Simulation summary

Heusler Rh2CuSn (space group Fm-3m), (110) surface, 4.3 Å film; r2SCAN; surface energy: 1.7 J/m2
rhombohedral Ag$_{6}$AsPO$_{8}$ (space group R3, #146); PBEsol+D3; mean electron effective mass: 0.76 m_e
monoclinic La$_{2}$Pd$_{5}$PtGa (space group Cm, #8); rMS-RPBEl (remark: doubtful: it includes the strain energy of another functional's geometry); formation energy: -0.8 eV/atom
tetragonal Pb$_{4}$CdS$_{5}$(001) slab (space group I4/m, #87), film thickness 11.7 Å; LDA; electron affinity: 3.4 eV